Computed values

According to HISS, BiAgPb in P63mc has an average volume per atom of 28.0 Å3/atom.